Simulation summary

Task: estimate the r2SCAN+rVV10 result for a neutral vacancy on the O sublattice in BaAg₂O₂ (I4₁/amd, No. 141) (O-rich limit).
Answer: defect formation enthalpy ΔHf 3.0 eV

Task: estimate the r²SCAN result for a neutral vacancy on the N sublattice in Mn₃Hf₂N₅ (R3̄m, No. 166) (N-rich limit).
Answer: defect formation enthalpy ΔHf 1.0 eV

Q: What does r²SCAN give for a neutral N vacancy in Al39HfN40 (Cm) (N-rich)?
A: The defect formation enthalpy ΔHf is 3.9 eV.

Q: What does r²SCAN give for a neutral vacancy on the O sublattice in Zr₂₄GeO₄₇ (P1, No. 1) (O-rich limit)?
A: The defect formation enthalpy ΔHf is 4.2 eV.

Q: What does r²SCAN give for a neutral vacancy on the O sublattice in NaAg₃O₄ (Pm3̄n, No. 223) (O-rich limit)?
A: The defect formation enthalpy ΔHf is 1.0 eV.

Q: What does r2SCAN+rVV10 give for a neutral vacancy on the Te sublattice in CsAcTe₂ (Fd3̄m, No. 227) (Te-rich limit)?
A: The defect formation enthalpy ΔHf is 4.3 eV.

Task: estimate the r2SCAN+rVV10 result for a neutral vacancy on the Al sublattice in NaMgAl₁₃Te₂₀ (P1, No. 1) (Al-rich limit).
Answer: defect formation enthalpy ΔHf 1.9 eV

Task: estimate the r²SCAN result for a neutral vacancy on the N sublattice in Zr₁₃Nb₃N₁₆ (P6̄m2, No. 187) (N-rich limit).
Answer: defect formation enthalpy ΔHf 2.6 eV